Computed values

* CuSb₂Tm (space group P4/nmm, #129): r²SCAN wavelength (dip in reflectance) 480 nm, reflectance (dip in reflectance) 47 %
* AgCaMgY (space group P4mm, #99): r²SCAN wavelength (dip in reflectance) 510 nm, reflectance (dip in reflectance) 44 %
* Ba4Ir3O10 (space group P21/c): r²SCAN wavelength (dip in reflectance) 660 nm, reflectance (dip in reflectance) 7 %
* CdPt₂Sr₂ (space group Immm, #71): r²SCAN wavelength (dip in reflectance) 600 nm, reflectance (dip in reflectance) 40 %